Computed values

When rhombohedral WB2 (11-20) (#166) (t_film = 9.0 Å) is calculated with vdW-DF3-opt2, the electronic DOS in a window of about ±0.2 eV centered on the Fermi energy is 0.393 states/eV per atom. When monoclinic MoNiB2 (#11) is calculated with DFT-PBEsol, the electronic DOS in a window of about ±0.2 eV centered on the Fermi energy is 0.258 states/eV per atom. We ran HSE03 on rhombohedral Y3N2 (11-20) (#166) (t_film = 3.5 Å) and found that its electronic DOS in a window of about ±0.2 eV centered on the Fermi energy is 0.763 states/eV per atom. When a film, in (110) orientation, of TiRu2Ge (t ≈ 8 Å, outermost Ge atoms replaced with Sn) is calculated with DFT-PBEsol, the electronic DOS in a window of about ±0.2 eV centered on the Fermi energy is 0.613 states/eV per atom. We ran DFT (r2SCAN) on rhombohedral ScZrP2 (11-20) (#166) (t_film = 3.7 Å) (remark: doubtful) and found that its electronic DOS in a window of about ±0.2 eV centered on the Fermi energy is 0.490 states/eV per atom. We ran DFT (r2SCAN) on the (110) surface of TiMnRhCo (F-43m) (4.2 Å film) (remark: doubtful) and found that its electronic DOS in a window of about ±0.2 eV centered on the Fermi energy is 0.694 states/eV per atom, its degree of spin polarisation around EF is -30.56 % and its maximum local spin moment is 3.840 Bohr magnetons. We ran DFT (LDA) on tetragonal Hf2ZnIn (110) (#123) (t_film = 10.7 Å) and found that its electronic DOS in a window of about ±0.2 eV centered on the Fermi energy is 1.056 states/eV per atom. We ran hybrid DFT (HSE06) on tetragonal CaRhSb2 (101) (#129) (t_film = 7.9 Å) (remark: doubtful) and found that its electronic DOS in a window of about ±0.2 eV centered on the Fermi energy is 0.184 states/eV per atom. When the (101) surface of ZrCr2Al4 (I4/mmm) (11.8 Å film) is calculated with DFT (LDA), the electronic DOS in a window of about ±0.2 eV centered on the Fermi energy is 0.707 states/eV per atom. We ran MS-PBEl on tetragonal Sc2PdAu (110) (#123) (t_film = 9.4 Å) (remark: doubtful) and found that its electronic DOS in a window of about ±0.2 eV centered on the Fermi energy is 0.779 states/eV per atom. When trigonal Rh2Pd (#164) is calculated with DFT (r2SCAN), the electronic DOS in a window of about ±0.2 eV centered on the Fermi energy is 1.579 states/eV per atom and the Fermi-surface average of vF is 3.671 10⁵ m/s. We ran DFT (r2SCAN) on the (100) surface of NbVB (I4/mmm) (6.6 Å film) and found that its electronic DOS in a window of about ±0.2 eV centered on the Fermi energy is 0.779 states/eV per atom. We ran DFT (r2SCAN) on a film, in (101) orientation, of PdAuAl4 (approximately 14 Å thick, {111} in cubic notation, with gallium replacing the outermost aluminum) (remark: doubtful) and found that its electronic DOS in a window of about ±0.2 eV centered on the Fermi energy is 0.422 states/eV per atom. When rhombohedral MgNi4Ga3 (10-10) (#166) (t_film = 3.6 Å) is calculated with hybrid DFT (HSE06), the electronic DOS in a window of about ±0.2 eV centered on the Fermi energy is 0.354 states/eV per atom. We ran r2SCAN+rVV10 on the (100) surface of Sc2Co2Zn (Immm) (9.8 Å film) and found that its electronic DOS in a window of about ±0.2 eV centered on the Fermi energy is 0.715 states/eV per atom. When a film, in (100) orientation, of Hf2Co2In (thickness ≈ 7 Å, indices referred to the ordered cell, Mn substituted for the outermost Co) is calculated with DFT-PBEsol, the electronic DOS in a window of about ±0.2 eV centered on the Fermi energy is 0.866 states/eV per atom, the degree of spin polarisation around EF is -17.89 % and the maximum local spin moment is 3.543 Bohr magnetons.